Computed values

LaNi4Cu8 [I4/mmm] by r²SCAN → size of the Ni NMR quadrupolar coupling C_Q 11.6 MHz, highest-frequency Ni NQR line 6.66 MHz